Simulation summary

Crystal  Space group  System  Functional  Remark  E_vac − E_F [eV]
Sr4Zn3Al  Pmm2  (100) surface, ending in Sr2Zn2 over Sr2ZnAl  r²SCAN  -  2.68
(100) Hf2NiAl8 surface  P4/mmm  outermost layer 5 Al, subsurface Hf2NiAl3  r²SCAN  -  4.61
SrZn11  I41/amd  (101) surface, ending in 2 Zn over Zn  r²SCAN  -  3.98
(100) TiV3O8 surface  Cm  outermost layer O, subsurface V  r²SCAN  -  4.71
(01-12) CdSn2As2 surface  R-3m  outermost layer Sn, subsurface As  r2SCAN+rVV10  -  4.26
(110) Pd3As surface  I-4  outermost layer 2 Pd, subsurface PdAs  r²SCAN  -  4.80
(100) PuWC2 surface  Pnma  outermost layer C, subsurface C and PuW  r²SCAN  -  4.18
(001) Nb4CoP surface  P4/mcc  outermost layer half a layer of CoP, subsurface 4 Nb  r²SCAN  -  4.22
(001) FeCoB surface  Fmmm  outermost layer 2 Fe, subsurface Co  r²SCAN  -  4.48
(010) Sc3Se4 surface  Cmmm  outermost layer Sc2Se2, subsurface ScSe2  r²SCAN  -  3.21
(20-1) NiTi4S8 surface  C2/m  outermost layer 4 S, subsurface Ti  r²SCAN  -  5.70
(001) Ca5InAl2 surface  I4/mcm  outermost layer In, subsurface 2 Ca  r²SCAN  -  3.82
(10-12) HoAgPb surface  P63mc  outermost layer half a layer of Ag, subsurface Pb  r²SCAN  -  3.67
(010) Sc5CP2 surface  Pbam  outermost layer Sc, subsurface P  r²SCAN  -  3.52
(111) cubic Laves phase SrAl2 surface  -  outermost layer Al, subsurface Sr  r²SCAN  -  2.98
(100) Ba2EuReO6 surface  Fm-3m  outermost layer O, subsurface 2 Ba  r²SCAN  -  1.87
(101) Sc2Rh5P2 surface  P4/mmm  outermost layer P, subsurface half a layer of Rh and ScRh  r²SCAN  -  4.74
(100) Heusler Cu2ZrAl surface  Fm-3m  outermost layer ZrAl, subsurface 2 Cu  r²SCAN  -  3.86
orthorhombic Sr2Ge  Pnma  (101) surface, ending in Sr over Ge  r²SCAN  -  2.54
(001) CuMn3(PO4)4 surface  Pm  outermost layer O, subsurface P, O, 2 O and Cu  r²SCAN  The work function lies outside the usual range, so it may be wrong  8.82
Ti5Si  R32  (0001) surface, ending in Ti over Si  r²SCAN  -  4.08
(111) Heusler Ni2HfGa surface  -  outermost layer Hf, subsurface Ni  r²SCAN  -  2.92
Ir2Al5  P63/mmc  (0001) surface, ending in Al over 3 Al  r²SCAN  -  4.09
(110) YMg4Cu surface  Cmmm  outermost layer Mg, subsurface Mg, Mg, Mg and Mg  r²SCAN  -  3.47